DFT results

When a Ta atom (bonded to 5 Cl, and to Co and 3 Si of the surface) of intact adsorbed TaCl5 on uncovered (111) face of CoSi2 with a terminal silicon–cobalt–silicon trilayer (adsorption density 0.91 nm⁻²) is calculated with r2SCAN+rVV10 (remark: at best metastable, as a reacted form is lower), the smallest bonded Ta–Cl distance is 2.28 Å, the d_max(Ta–Cl) is 2.61 Å, the bond length between adsorbate Ta and surface Co is 2.58 Å, the d_min(Ta_ads–Si_surf) is 3.13 Å, the longest Ta–Si(surf) bond length is 3.17 Å and the vertical offset Δz from the highest non-H atom of the pre-adsorption surface is 2.2 Å. We ran r2SCAN+rVV10 on a Ta atom (bonded to 5 Cl, and to N of the surface) of intact adsorbed TaCl5 on pristine TiN (100) facet (adsorption density 0.86 nm⁻²) and found that its smallest bonded Ta–Cl distance is 2.38 Å, its d_max(Ta–Cl) is 2.43 Å, its bond length between adsorbate Ta and surface N is 2.14 Å and its vertical offset Δz from the highest non-H atom of the pre-adsorption surface is 2.2 Å.